| Formula | System | Method | Remark | Result |
|---|---|---|---|---|
| bare amorphous HfO2 | Mo(CO)6 adsorbed, 1.19 nm² cell, gas at 10 Pa | transition-state theory on rev-vdW-DF2//r²SCAN+rVV10 | this method missed its lab check on desorption; one patch of a glass that a learned potential made | log10(θ) at adsorption-desorption equilibrium for the intact molecule, 250 °C, reactions ignored -6.4 |
| clean Ru(0001) surface | reaction HfCp(NMe2)3 → C11H22HfN3* + H* (by C-H scission; HfCp(NMe2)3 = (cyclopentadienyl)tris(dimethylamido)hafnium) at a full inhibitor layer of butyl(dimethylamino)dimethylsilane (bound by SiMe2(nBu)(NMe2) → SiC8H20N* + ½ H2; 1.9 per nm²), less one molecule per cell,, supercell area of 1.57 nm² | r²SCAN+rVV10 | an unconfirmed saddle; the inhibitors move aside, over an unknown barrier | d(C–H) of the reacting pair at the TS 1.42 Å; d(H–Ru) of the reacting pair at the TS 1.68 Å; d(C–Ru) of the reacting pair at the TS 2.54 Å |
| amorphous SiO2 with 4.1 OH/nm² | trihydrido(trimethylamine)aluminium adsorbed on a full inhibitor layer of (dimethylamino)trimethylsilane (bound by SiMe3(NMe2) + H* → SiC3H9* + C2H7N; 2.8 per nm²), less one molecule per cell,, supercell area of 1.45 nm² | transition-state theory on optB88-vdW//r²SCAN+rVV10 | not checked against measurements; one patch of a glass that a learned potential made; the slab has a lower form; with estimated vibrations | Arrhenius desorption activation energy of the intact molecule at 250 °C 0.72 eV; log10[k_des,mol (s⁻¹)] at 150 °C 7.8; log10[k_des,mol (s⁻¹)] at 250 °C 9.5; log10[k_des,mol (s⁻¹)] at 350 °C 10.6 |
| hydroxylated m-ZrO2(-111) with 4.5 bridging OH/nm² | tetrakis(dimethylamido)zirconium adsorbed on a full inhibitor layer of acetylacetone (enol) (bound by Hacac + OH* → C5H7O2* + H2O; 3.0 per nm²), less one molecule per cell,, supercell area of 1.33 nm² | rev-vdW-DF2//r²SCAN+rVV10 | not checked against measurements; the reference layer relaxed to a lower form | molecular ΔE_ads (negative for binding) -0.78 eV |
| Co(0001), with a full layer of H in fcc hollows | reaction Ru(tmm)(CO)3 → Ru(tmm)(CO)2* + CO* (Ru(tmm)(CO)3 = tricarbonyl(trimethylenemethane)ruthenium), 0.84 nm² cell | RPBE//r²SCAN+rVV10 | r2SCAN+rVV10 missed its lab check on barriers; a lower path may exist | ΔE‡ (from the adsorbed state) 3.14 eV; TS energy relative to separated reactants 3.40 eV |
| bare W(110) | reaction Hf(NEtMe)4 → Hf(NEtMe)3* + NEtMe* (Hf(NEtMe)4 = tetrakis(ethylmethylamido)hafnium) at a full inhibitor layer of butanethiol (bound by BuSH → C4H9S* + ½ H2; 6.1 per nm²), less one molecule per cell,, 1.48 nm² cell, gas at 10 Pa | transition-state theory on r²SCAN+rVV10 | not checked against measurements; from a constrained structure, not a true saddle; the final products' energy is unknown; the reference layer relaxed to a lower form; with estimated vibrations | log10 of net reaction events per site per second at 150 °C, disregarding competing reactions -84.1; log10 of net reaction events per site per second at 250 °C, disregarding competing reactions -69.4; log10 of net reaction events per site per second at 350 °C, disregarding competing reactions -59.3 |
| OH- and H-passivated Si(100)-(2×1) with one of each on every dimer and the OH groups lined up on a single side of the row | reaction O-H* + RuCp2 → O-Ru(C5H5)* + CpH (RuCp2 = bis(cyclopentadienyl)ruthenium), supercell area of 1.18 nm² | HSE06-D3(BJ)//r²SCAN+rVV10 | r2SCAN+rVV10 missed its lab check on barriers | ΔE‡ (from the adsorbed state) 2.39 eV; TS energy relative to separated reactants 1.51 eV |
| clean Ir(111) surface | reaction Ru(EtCp)2 → Ru(EtCp)* + EtCp* (Ru(EtCp)2 = bis(ethylcyclopentadienyl)ruthenium) at a full inhibitor layer of aniline (bound by aniline → aniline*; 1.3 per nm²), less one molecule per cell,, supercell area of 1.59 nm² | rev-vdW-DF2//r²SCAN+rVV10 | not checked against measurements; from a constrained structure, not a true saddle | TS energy relative to separated reactants -1.68 eV; inhibitor-induced shift in transition-state energy (inhibited minus uninhibited surface, each at its best site) 0.24 eV |
| clean NiAl(110) | reaction [C4H9S]* + Hf(NMe2)4 → NMe2* + [C4H9S]Hf(NMe2)3 (Hf(NMe2)4 = tetrakis(dimethylamido)hafnium) at a full inhibitor layer of butanethiol (bound by BuSH → C4H9S* + ½ H2; 6.5 per nm²), supercell area of 0.92 nm² | optB88-vdW//r²SCAN+rVV10 | not checked against measurements; a surface atom is drawn up, over an unknown barrier | ΔE_r for forming the adsorbed products from the non-interacting reactants 0.70 eV |
| bare Cu(111) | reaction [C4H9S]* + TiBr4 → Br* + [C4H9S]TiBr3 at a full inhibitor layer of butanethiol (bound by BuSH → C4H9S* + ½ H2; 6.1 per nm²), less one molecule per cell,, 1.48 nm² cell | rev-vdW-DF2//r²SCAN+rVV10 | not checked against measurements; the top may be a constrained point on the way into the layer | TS energy relative to separated reactants 0.68 eV |
| clean β-Mo2N-type tetragonal W2N(001) | reaction Ru(tmm)(CO)3 → C7H5O3Ru* + H* (by C-H scission, on the surface's metal atoms; Ru(tmm)(CO)3 = tricarbonyl(trimethylenemethane)ruthenium), supercell area 1.46 nm², p_gas = 10 Pa | transition-state theory on r²SCAN+rVV10 | this method missed its lab check on sticking probabilities; assumes that the H is carried off; its electronic state is in doubt; the adsorbed molecule has a nearly broken bond; the slab has a lower form | log10 of net reaction events per site per second at 150 °C, disregarding competing reactions 4.2; log10 of net reaction events per site per second at 250 °C, disregarding competing reactions 4.2; log10 of net reaction events per site per second at 350 °C, disregarding competing reactions 4.1; log10 of net reaction events per site per second at 450 °C, disregarding competing reactions 4.1 |
| bare c-TaN(100) (distorted) | HfCl4 adsorbed on a full inhibitor layer of bis(dimethylamino)dimethylsilane (bound by SiMe2(NMe2)2 → SiC4H12N* + C2H6N*; 1.3 per nm²), supercell area of 1.54 nm² | r²SCAN+rVV10 | not checked against measurements; its electronic state is in doubt; the ideal slab's distortion is peculiar to this cell | molecular ΔE_ads (negative for binding) -1.82 eV |
| clean Mo(110) surface | reaction MoF6 → MoF4* + F* + F* at a full inhibitor layer of pyridine (bound by pyridine → C5H4N* + ½ H2; 4.6 per nm²), supercell area 1.54 nm², p_gas = 10 Pa | transition-state theory on optB88-vdW//r²SCAN+rVV10 | not checked against measurements; each molecule is taken to wait as the bound ion; from a constrained structure, not a true saddle; the inhibitors move aside, over an unknown barrier; the top may be a constrained point on the way into the layer; with estimated vibrations | log10 of the reverse rate constant in s⁻¹ at 400 °C 8.8 |
| amorphous Al2O3 with 7.2 OH/nm² | reaction MoCl5 → MoCl5* (between the inhibitors) at a full inhibitor layer of bis(dimethylamino)dimethylsilane (bound by SiMe2(NMe2)2 + H* → SiC4H12N* + C2H7N; 1.8 per nm²), supercell area 1.11 nm², p_gas = 10 Pa | transition-state theory on optB88-vdW//r²SCAN+rVV10 | not checked against measurements; from a constrained structure, not a true saddle; one patch of a glass that a learned potential made; the slab has a lower form; the top may be a constrained point on the way into the layer; with estimated vibrations | Arrhenius activation energy at 400 °C, relative to the adsorbed state 0.26 eV; log10 of the reverse rate constant in s⁻¹ at 400 °C 4.1; log10(forward TOF / s⁻¹) at 400 °C, without the back reaction 2.9 |
| amorphous Ta2O5 with 4.7 OH/nm² | MoCl5 adsorbed on a full inhibitor layer of trimethoxy(propyl)silane (bound by Si(nPr)(OMe)3 + H* → SiC5H13O2* + CH4O; 1.6 per nm²), supercell area of 1.27 nm² | transition-state theory on rev-vdW-DF2//r²SCAN+rVV10 | not checked against measurements; one patch of a glass that a learned potential made; the slab has a lower form; with estimated vibrations | Arrhenius desorption activation energy of the intact molecule at 400 °C 0.98 eV; log10[k_des,mol (s⁻¹)] at 250 °C 8.1; log10[k_des,mol (s⁻¹)] at 400 °C 10.3; log10[k_des,mol (s⁻¹)] at 550 °C 11.6 |
| wurtzite CoO(0001) with 5.7 bridging OH per nm² (a model of cobalt's native oxide) | reaction Si(nPr)(OMe)3 → Si(nPr)(OMe)2* + OMe* (Si(nPr)(OMe)3 = trimethoxy(propyl)silane), 1.40 nm² cell | optB88-vdW//r²SCAN+rVV10 | not checked against measurements; this method nearly closes the oxide's gap | ΔE, separated reactants → adsorbed products, annealed surface -2.09 eV |
| hydrogen-passivated Si0.5Ge0.5(100)-(2×1) surface with a single H on every dimer atom | reaction GeCl4 → GeCl3* + Cl*, supercell area of 1.22 nm² | HSE06-D3(BJ)//r²SCAN+rVV10 | r2SCAN+rVV10 missed its lab check on barriers; one random arrangement of the alloy; other bonds change too | ΔE‡ (from the adsorbed state) 1.61 eV; TS energy relative to separated reactants 1.09 eV |
| hydroxylated wurtzite ZnO(0001) (5.6 bridging OH/nm²) | reaction [C6H6N]* + HfCl4 → Cl* + [C6H6N]HfCl3 at a full inhibitor layer of aniline (bound by aniline + OH* → C6H6N* + H2O; 4.9 per nm²), less one molecule per cell,, supercell area of 1.44 nm² | HSE06-D3(BJ)//r²SCAN+rVV10 | not checked against measurements; in the adsorbed product the ligand only bridges to the surface; the polar slab has an unscreened field | ΔE_r for forming the adsorbed products from the non-interacting reactants -0.32 eV |
| β-Si3N4(0001) with 6.0 OH and 6.0 NH per nm², carrying the product of O-H* + Ru(dmpd)2 → O-Ru(dmpd)* + Hdmpd | reaction Ru(dmpd)* + H2 → RuH(dmpd)* + H* (with that H on an atom that held the fragment), supercell area of 1.50 nm² | rev-vdW-DF2//r²SCAN+rVV10 | not checked against measurements; the precursor's own reaction is doubtful; the slab has a lower form | ΔE‡ (from the adsorbed state) 0.78 eV; TS energy relative to separated reactants 0.57 eV; ΔE_r for forming the adsorbed products from the non-interacting reactants 0.15 eV |
| bare WC(0001), ending in W versus amorphous SiO2 with 4.1 OH per nm² | initial uptake of (cyclopentadienyl)tris(dimethylamido)hafnium with no inhibitor, precursor at 10 Pa | transition-state theory on optB88-vdW//r²SCAN+rVV10 (no better than guessing on published processes) | r2SCAN+rVV10 missed its lab check on sticking probabilities; first steps on ideal surfaces, not a film's selectivity; one patch of a glass that a learned potential made; the slab has a lower form; this approach missed its lab check on selectivity; uptake on WC(0001) may be too high | decades of uptake selectivity, WC(0001) over SiO2, at 150 °C 0.0; decades of uptake selectivity, WC(0001) over SiO2, at 250 °C 0.0; decades of uptake selectivity, WC(0001) over SiO2, at 350 °C 0.0 |
| disordered RuO2 layer on Ru(0001), with 3.8 OH per nm² (a model of ruthenium's native oxide), carrying the product of O-H* + MoOF4 → O-MoOF3* + HF | H2 adsorbed, 1.57 nm² cell | transition-state theory on rev-vdW-DF2//r²SCAN+rVV10 | not checked against measurements; its electronic state is in doubt; one patch of a glass that a learned potential made | log10[k_des,mol (s⁻¹)] at 150 °C 12.7; log10[k_des,mol (s⁻¹)] at 250 °C 12.7; log10[k_des,mol (s⁻¹)] at 350 °C 12.7; log10[k_des,mol (s⁻¹)] at 450 °C 12.7 |
| amorphous WO3 with 4.1 OH/nm² (model of the native oxide on W) | H2 adsorbed on a full inhibitor layer of ethanol (bound by EtOH + OH* → C2H5O* + H2O; 3.4 per nm²), supercell area of 1.46 nm² | transition-state theory on r²SCAN+rVV10 | this method missed its lab check on layers' densities and losses; one patch of a glass that a learned potential made | Arrhenius desorption activation energy of the intact molecule at 250 °C 0.01 eV; log10 of the prefactor of molecular desorption in s⁻¹ at 250 °C 12.7; log10[k_des,mol (s⁻¹)] at 150 °C 12.6; log10[k_des,mol (s⁻¹)] at 250 °C 12.6; log10[k_des,mol (s⁻¹)] at 350 °C 12.6; log10[k_des,mol (s⁻¹)] at 450 °C 12.6 |
| Mo native oxide, modeled as a-MoO3 with 4.1 OH/nm² | reaction Mo(MeCp)(CO)2(NO) → Mo(CO)2(NO)* + MeCp* (Mo(MeCp)(CO)2(NO) = dicarbonyl(methylcyclopentadienyl)(nitrosyl)molybdenum), supercell area of 1.46 nm² | rev-vdW-DF2//r²SCAN+rVV10 | not checked against measurements; a structure isn't fully relaxed; one patch of a glass that a learned potential made; other bonds change too | ΔE_r for forming the adsorbed products from the non-interacting reactants -0.61 eV |
| bare TiSi2 (C54) (001) | reaction Hf(MeCp)2Me(OMe) → C14H19HfO* + H* (by C-H scission; Hf(MeCp)2Me(OMe) = methoxo(methyl)bis(methylcyclopentadienyl)hafnium), supercell area of 1.57 nm² | optB88-vdW//r²SCAN+rVV10 | not checked against measurements; the slab has a lower form | ΔE_r for forming the adsorbed products from the non-interacting reactants -1.99 eV |
| clean TiN(100) | reaction [C2H2N3]* + Mo(CO)6 → [C2H2N3]Mo(CO)5* + CO at a full inhibitor layer of 1,2,4-triazole (bound by triazole → C2H2N3* + ½ H2; 5.6 per nm²), supercell area 1.78 nm², p_gas = 10 Pa | transition-state theory on optB88-vdW//r²SCAN+rVV10 | not checked against measurements; from a constrained structure, not a true saddle; with estimated vibrations | log10 of net reaction events per site per second at 150 °C, disregarding competing reactions -7.1; log10 of net reaction events per site per second at 250 °C, disregarding competing reactions -6.2; log10 of net reaction events per site per second at 350 °C, disregarding competing reactions -5.5 |
| bare Ru(0001) versus α-cristobalite SiO2(101) with 4.9 single silanols per nm² | initial uptake of bis(cyclopentadienyl)ruthenium with no inhibitor, precursor at 10 Pa | transition-state theory on optB88-vdW//r²SCAN+rVV10 (no better than guessing on published processes) | r2SCAN+rVV10 missed its lab check on sticking probabilities; first steps on ideal surfaces, not a film's selectivity; this approach missed its lab check on selectivity; uptake on Ru(0001) may be too high | log10 uptake-rate selectivity of Ru(0001) over hydroxylated cristobalite at 250 °C 17.0; log10 uptake-rate selectivity of Ru(0001) over hydroxylated cristobalite at 350 °C 14.1 |
| Cu2O(100) with 5.6 bridging OH per nm² (a model of copper's native oxide), carrying the product of O-H* + MoOF4 → O-MoOF3* + HF | reaction MoOF3* + H2 → MoHOF2* + HF, 1.43 nm² cell, gas at 10 Pa | transition-state theory on HSE06-D3(BJ)//r²SCAN+rVV10 | not checked against measurements; its electronic state is in doubt; the precursor's own reaction is doubtful | Arrhenius activation energy at 250 °C, relative to the adsorbed state 1.02 eV; log10[k(250 °C)/s⁻¹] for the adsorbed precursor state reacting 0.3; log10 of the reverse rate constant in s⁻¹ at 250 °C 10.5; Arrhenius activation energy for desorption of the gaseous product at 250 °C 0.42 eV; log10 of the rate coefficient for desorption of the gaseous product in s⁻¹ at 250 °C 11.2; base-10 logarithm of the reactive sticking coefficient, 250 °C -12.2 |